{"formula": "Sc-substituted Pbca Hf0.5Zr0.5O2 (antipolar orthorhombic), Sc/(all cations) = 6.25%, compensating O vacancy site fraction = 1.56%", "case": "clamped to the polar phase's (111) plane at 0% biaxial strain, in its own lowest orientation, one quasi-random Hf15Zr15Sc2O63 cell", "xc": "r²SCAN+rVV10", "mean Bader charge of Sc [e]": 2.12, "mean Bader charge of Hf [e]": 2.73, "mean Bader charge of Zr [e]": 2.69, "mean Bader charge of O [e]": -1.36}